Computed values

We ran HSE06 on r2SCAN geometries on an O atom (bonded to 2 Ga and 1 Zn; 3.95 Å from the defect) at interstitial H (charge +1; as a hydroxyl; nearest metals Zn at 2.5 Å, In at 2.6 Å, Zn at 2.6 Å, Ga at 2.7 Å and Zn at 2.9 Å) in low-density non-crystalline InGaZnO4 (mass density 5.53 g/cm³) (remark: such values missed their lab check; a learned potential made the glass; the structure isn't a minimum in HSE06; includes a lasting rearrangement of the glass) and found that its electric quadrupole coupling constant C_Q of the O-17 nucleus is 5.59 MHz.